Task: estimate the RPBE//rev-vdW-DF2 result for *NH3 → *NH2 + *H on CO*-precovered Mo(110), 12.5 CO* nm⁻² (slab area 1.12 × 10⁻¹⁴ cm² per cell).
Answer: energy of the transition state less that on the clean surface, both relative to the gas 1.26 eV

Task: estimate the RPBE//rev-vdW-DF2 result for the formation of NH2* and H* from NH3* on the Ru(0001) slab with Cp preadsorbed at a surface density of 1.9 nm⁻² (slab area 1.59 × 10⁻¹⁴ cm² per cell) (remark: the clean surface's cell may differ in width).
Answer: energy of the transition state less that on the clean surface, both relative to the gas 0.23 eV